Simulation summary

At the LC-ωPBE-D3(BJ)/SMD//B3LYP-D4 level, the cleavage of the Zn–O bond of the Zn(OH)(H2O)2–OZn(OH)(H2O)2 cluster by H2SO4 in aqueous solution (model of In, Ga, Zn or Sn oxide, e.g. IGZO or ITO) (3 further explicit waters, etchant at 1 mol/L, its parts already together, a path on which the metal first binds the new group) (remark: this method missed its lab check; includes the metal's uptake of water; the metal may hold too few waters; forms with a further bridge, which can be much lower, were left out) shows a reactant-complex free energy at 25 °C, referenced to the free reactants of -111.1 kJ mol⁻¹, a relative Gibbs energy of TS1 (Zn-O formation, 25 °C, separated reactants taken as zero) of -101.6 kJ mol⁻¹, a ΔG of the intermediate vs. separated reactants (bond intact, new ligand other than H2O on the metal, 25 °C) of -114.7 kJ mol⁻¹, a Gibbs free energy of TS2 (Zn–O bond cleavage with H transfer) relative to the separated reactants at 25 °C of -79.5 kJ mol⁻¹ and a Gibbs free energy of the product complex relative to the separated reactants at 25 °C of -97.2 kJ mol⁻¹.